Simulation summary

We ran r²SCAN+U on Mn₂CrCl₆ (P4₂/mnm, tetragonal) and found that its density is 2.99 g/cm³ and its energy above competing phases is 30 meV/atom.
When LiGdSiSe4 (Pnma) is calculated with r2SCAN meta-GGA, the density is 4.66 g/cm³, the energy above competing phases is 31 meV/atom and the cohesive energy is 4.20 eV/atom.